DFT results

formula & symmetry & system & functional & remark & result \\
\hline
GaN & - & Li atom occupying a Ga lattice site, net charge 0, S = 1 spin state, roughly Cs-symmetric & HSE06 & - & summed spin population Σρ(Ga) -0.04 electrons; summed spin population Σρ(Li) 0.06 electrons; summed spin population Σρ(N) 1.98 electrons \\
ZnGaInO$_{4}$ & P2/m, no. 10 & Hf atom occupying an In lattice site adjacent to a native O interstitial, 0 charge state, spin state 1/2, on the indium site having 6 bonds to oxygen averaging 2.19 Å, symmetry close to Cs, gallium and zinc arranged in rows & DD-PBE0 on HSE06 geometries & this charge is never the stable one & summed spin population Σρ(Ga) 0.00 electrons; summed spin population Σρ(Hf) -0.02 electrons; summed spin population Σρ(In) -0.01 electrons; summed spin population Σρ(O) 1.03 electrons; summed spin population Σρ(Zn) -0.01 electrons \\
c-In$_{2}$O$_{3}$ & - & Ga atom occupying an In lattice site adjacent to a vacancy on the In sublattice, charge state 0, total spin 1/2, In sites with CN = 6 (avg. In–O 2.19 Å) and CN = 6 (avg. 2.19 Å), point group ≈ C1 & r2SCAN on HSE06 geometries & - & summed spin population Σρ(Ga) 0.00 electrons; summed spin population Σρ(In) -0.01 electrons; summed spin population Σρ(O) 1.01 electrons \\
rutile SnO$_{2}$ & P4$_{2}$/mnm, no. 136 & Ga atom occupying a Sn lattice site, charge +1, spin 1, about C2v symmetry & PBEsol on HSE06 geometries & not a gapped ground state in this method & summed spin population Σρ(Ga) -0.01 electrons; summed spin population Σρ(O) 2.06 electrons; summed spin population Σρ(Sn) -0.05 electrons \\
beta-Ga$_{2}$O$_{3}$ & - & N atom occupying an O lattice site adjacent to a vacancy on the O sublattice, charge state +2, total spin 1/2, O sites with CN = 4 (avg. O–Ga 2.01 Å) and CN = 3 (avg. 1.87 Å), point group ≈ C1 & HSE06 & - & summed spin population Σρ(Ga) -0.01 electrons; summed spin population Σρ(N) 0.88 electrons; summed spin population Σρ(O) 0.13 electrons \\
rutile TiO$_{2}$ & P4$_{2}$/mnm, no. 136 & Ga atom occupying a Ti lattice site, charge state 0, total spin 1/2, approximate point group C1 & r2SCAN on HSE06 geometries & - & summed spin population Σρ(Ga) -0.01 electrons; summed spin population Σρ(O) 1.08 electrons; summed spin population Σρ(Ti) -0.07 electrons \\
ZnO & - & Ga atom occupying a Zn lattice site adjacent to a vacancy on the Zn sublattice, charge state 0, total spin 1/2, approximate point group C1 & HSE06 & - & summed spin population Σρ(Ga) 0.00 electrons; summed spin population Σρ(O) 0.98 electrons; summed spin population Σρ(Zn) 0.02 electrons \\
GaP & - & native Ga interstitial, net charge 0, electron spin 1/2, roughly Cs local symmetry & DD-PBE0 on HSE06 geometries & this charge is never the stable one; the state is in doubt & summed spin population Σρ(Ga) 0.65 electrons; summed spin population Σρ(P) 0.36 electrons \\